RPBE gives a single Rh adatom at an A step (with a square microfacet) of Ir(111) (remark: the same calculation in r2SCAN+rVV10 missed its lab check on barriers) a terrace hopping barrier, upper terrace of 0.208 eV, an E_a for hopping along the step foot of 0.899 eV, an activation energy for hopping down over the step edge, starting at the upper edge of 0.512 eV, an additional step-edge barrier for hopping down, taken as descent saddle energy minus terrace saddle energy of 0.002 eV, an energy barrier for an adatom at the upper step edge to descend by exchange with a step-edge atom of 0.790 eV and an additional step-edge barrier for exchange descent, taken as descent saddle energy minus terrace saddle energy of 0.280 eV.

r²SCAN+rVV10 gives a single rhodium adatom at an A-type step, with its square microfacet, on Cu(111) (remark: this method missed its lab check on barriers; the adatom is metastable, as it's lower once it enters or rearranges the surface) a terrace hopping barrier, upper terrace of 0.067 eV, an E_a for hopping along the step foot of 0.507 eV, an activation energy for hopping down over the step edge, starting at the upper edge of 0.923 eV, an additional step-edge barrier for hopping down, taken as descent saddle energy minus terrace saddle energy of 0.782 eV, an energy barrier for an adatom at the upper step edge to descend by exchange with a step-edge atom of 0.089 eV and an additional step-edge barrier for exchange descent, taken as descent saddle energy minus terrace saddle energy of -0.053 eV.

DFT (PBEsol) predicts that a single Rh adatom at an A step (with a square microfacet), with Sb in every second site of its edge, of Rh(111) (remark: the same calculation in r2SCAN+rVV10 missed its lab check on barriers; the adatom is metastable, as it's lower once it enters or rearranges the surface; the added element's arrangement is assumed) has a terrace hopping barrier, upper terrace of 0.146 eV, an E_a for hopping along the step foot of 0.672 eV, an activation energy for hopping down over the step edge, starting at the upper edge of 0.736 eV, an additional step-edge barrier for hopping down, taken as descent saddle energy minus terrace saddle energy of 0.879 eV, an energy barrier for an adatom at the upper step edge to descend by exchange with a step-edge atom of 0.003 eV and an additional step-edge barrier for exchange descent, taken as descent saddle energy minus terrace saddle energy of 0.145 eV.

DFT (PBEsol) predicts that a single molybdenum adatom at the B-type step edge, with its triangular microfacet, on platinum (111) (remark: the same calculation in r2SCAN+rVV10 missed its lab check on barriers; the adatom is metastable, as it's lower once it enters or rearranges the surface) has a terrace hopping barrier, upper terrace of 0.354 eV, an E_a for hopping along the step foot of 0.702 eV, an activation energy for hopping down over the step edge, starting at the upper edge of 0.979 eV, an additional step-edge barrier for hopping down, taken as descent saddle energy minus terrace saddle energy of 0.657 eV, an energy barrier for an adatom at the upper step edge to descend by exchange with a step-edge atom of 0.240 eV and an additional step-edge barrier for exchange descent, taken as descent saddle energy minus terrace saddle energy of -0.082 eV.

DFT (PBEsol) predicts that a single Mo adatom at a close-packed step, with Sn in every second site of its edge, of Mo(110) (remark: the same calculation in r2SCAN+rVV10 missed its lab check on barriers; the adatom is metastable, as it's lower once it enters or rearranges the surface; the added element's arrangement is assumed) has a terrace hopping barrier, upper terrace of 0.597 eV, an E_a for hopping along the step foot of 0.829 eV, an activation energy for hopping down over the step edge, starting at the upper edge of 2.263 eV, an additional step-edge barrier for hopping down, taken as descent saddle energy minus terrace saddle energy of 2.303 eV, an energy barrier for an adatom at the upper step edge to descend by exchange with a step-edge atom of 0.686 eV and an additional step-edge barrier for exchange descent, taken as descent saddle energy minus terrace saddle energy of 0.726 eV.

r²SCAN+rVV10 gives a single Ru adatom at a B step of stepped Ru(0001) (triangular microfacet, every third step-edge site being Al) (remark: this method missed its lab check on barriers; the program warned about an electronic state; functionals disagree on its spin; the slab's magnetism may be an artefact; the added element's arrangement is assumed) a terrace hopping barrier, upper terrace of 0.631 eV, an E_a for hopping along the step foot of 0.746 eV, an activation energy for hopping down over the step edge, starting at the upper edge of 0.715 eV, an additional step-edge barrier for hopping down, taken as descent saddle energy minus terrace saddle energy of 0.393 eV, an energy barrier for an adatom at the upper step edge to descend by exchange with a step-edge atom of 0.241 eV and an additional step-edge barrier for exchange descent, taken as descent saddle energy minus terrace saddle energy of -0.081 eV.